First-principles data

| Formula | Symmetry | Functional | Plasma frequency ωp [eV] | rms Fermi velocity ⟨v_F²⟩^(1/2) [×10⁵ m/s] | ρλ [×10⁻¹⁶ Ω m²] | Minimum unscreened plasma frequency [eV] | ħω_p (max) [eV] | Product of resistivity and electron mean free path along the most favourable axis [×10⁻¹⁶ Ω m²] |
|---|---|---|---|---|---|---|---|---|
| Nb12AlSn3 | #47 | r2SCAN | 2.94 | 2.09 | 13.1 | 2.86 | 3.01 | 12.8 |